Calculated properties

formula, space group, case, functional, remark, specific surface energy [J/m^2]
CrPAs, C2/m, "(100) surface, 10.9 Å film", PBEsol, doubtful, 1.52
zinc-blende CdTe, F-43m, "(110) surface, 11.5 Å film", PBEsol, -, 0.28
CoIrGeSi, P2_1, "(001) surface plane, 4.8 Å thick layer", r2SCAN, doubtful: it includes the strain energy of another functional's geometry, 1.24
L11 CuNi, -, "(11-20) surface plane, 3.7 Å thick layer", CHGNet 0.3.0 (machine-learned potential), -, 1.72
MnAs, Pnma, "(001) surface, 6.0 Å film", MACE-MPA-0 (machine-learned potential), doubtful, 0.92
NiPd, R-3m, "(11-20) surface plane, 6.6 Å thick layer", MACE-MPA-0 (machine-learned potential), -, 1.69
MnP-type platinum monogermanide, -, "(010) surface plane, 3.7 Å thick layer", PET-OMAD-S (machine-learned potential), -, 1.00
YAl3N4, P3m1, "(11-20) surface, 6.5 Å film", MACE-MPA-0 (machine-learned potential), -, 1.08